* the gas-phase reaction PMe2 → PMe + Me: CCSD(T)//PBE0-D3(BJ) bond dissociation enthalpy at 298 K 277.7 kJ/mol
* the gas-phase reaction Ir(C5Me5)(chd) → Ir(C5Me5) + chd, chd: 1,3-cyclohexadiene: PBE0-D3(BJ) (remark: not checked against measurements) bond dissociation enthalpy at 298 K 459.1 kJ/mol, reaction entropy at 298 K and 1 bar 234 J/(mol K)